r²SCAN+rVV10 run on CaSb₄Te₇ (P3̄m1) finished: bulk modulus = 32 GPa
r²SCAN+rVV10 run on Rb₂KTlCl₆ (P2₁/c) finished: electron mass (along b) = 1.2 m_e, electron mass (at 8° from the normal to the ab plane) = 1.3 m_e, electron mass (at 8° from a) = 1.7 m_e
r²SCAN+rVV10 run on La₂CoZnSb (P4/mmm) (remark: metallic, and in good metals electrons carry most of the heat) finished: bulk over shear modulus = 1.91, longitudinal sound speed = 4.09 km/s, transverse sound speed = 2.27 km/s, mean sound speed = 2.53 km/s, Debye temperature = 258 K, minimum lattice thermal conductivity = 0.56 W/(m K)
DFT-r2SCAN run on AgZn₄Al (C2/c) finished: plasma frequency = 7.01 eV, rms Fermi velocity = 11.4 ×10⁵ m/s, resistivity times mean free path = 12.3 ×10⁻¹⁶ Ω m², lowest plasma frequency = 6.76 eV, highest plasma frequency = 7.42 eV, resistivity times mean free path along best axis = 11.3 ×10⁻¹⁶ Ω m²
DFT-r2SCAN run on Cu₆AgGa (P6̄m2) finished: states at the Fermi level = 0.24 per eV per atom
r²SCAN+rVV10 run on Rb₈Sb₂S (Immm) finished: mean Bader basin volume (Rb) = 32.5 Å³, mean Bader basin volume (Sb) = 71.2 Å³, mean Bader basin volume (S) = 50.6 Å³
DFT-r2SCAN run on Ba2Ir3As4 (Fmmm) finished: field gradient Vzz (Ba) = 6.70 ×10²¹ V/m², field gradient's asymmetry (Ba) = 0.62, quadrupole coupling size (Ba) = 38.2 MHz, highest NQR line (Ba) = 20.3 MHz, field gradient Vzz (As) = -13.5 ×10²¹ V/m², field gradient's asymmetry (As) = 0.01
r²SCAN shifted to the HSE06 gap run on Cs₂Rb₃IO₆ (C2/m) finished: onset of direct absorption at 1 per μm = 4.23 eV, theoretical onset above band gap = 0.85 eV, onset of direct absorption at 10 per μm = 5.06 eV, direct absorption at 589 nm = 0.00 per μm, efficiency of an ideal solar cell 0.5 μm thick by direct absorption = 0.1 %
DFT-r2SCAN run on CoSbP (P2₁/c) finished: field gradient Vzz (Co) = -3.83 ×10²¹ V/m², field gradient's asymmetry (Co) = 0.59, quadrupole coupling size (Co) = 38.9 MHz, highest NQR line (Co) = 8.03 MHz, field gradient Vzz (Sb) = -9.76 ×10²¹ V/m², field gradient's asymmetry (Sb) = 0.47
r²SCAN+rVV10 run on Tl₃HoSb₂Se₆ (C2/m) finished: electrons per atom (filled shells, Sb 5p) = 2.4, electrons per atom (filled shells, Se 4p) = 4.6, band centre from the valence band top (filled shells, Se 4p) = -2.52 eV
DFT-r2SCAN run on Sc₃MoMn₈ (P1) (remark: metallic, and in good metals electrons carry most of the heat) finished: bulk over shear modulus = 1.13, longitudinal sound speed = 5.20 km/s, transverse sound speed = 3.31 km/s, mean sound speed = 3.64 km/s, Debye temperature = 430 K, minimum lattice thermal conductivity = 1.0 W/(m K)
DFT-r2SCAN run on Pd8CuAs2 (Cm) finished: electrons per atom (filled shells, As 4p) = 3.3, band centre from the Fermi level (filled shells, As 4p) = -5.06 eV
DFT-r2SCAN run on Sr₂Ni₈P (Amm2) finished: volume = 14.6 Å³ per atom
DFT-r2SCAN run on AgTiS2 (P63/mmc) finished: unscreened plasma energy of free electrons = 3.41 eV, least unscreened plasma energy over polarisations = 3.22 eV, lowest plasmon = 10.86 eV, interband onset = 0.33 eV, sunlight absorbed by an opaque piece = 63 %, daylight through a 10 nm film = 55 %
DFT-r2SCAN run on Ca₈GaAl₂ (C2/m) finished: resistivity times mean free path along worst axis = 135 ×10⁻¹⁶ Ω m², spin polarisation of current = 57 %
DFT-r2SCAN run on Y₄GaBi (C2/c) finished: states at the Fermi level = 0.67 per eV per atom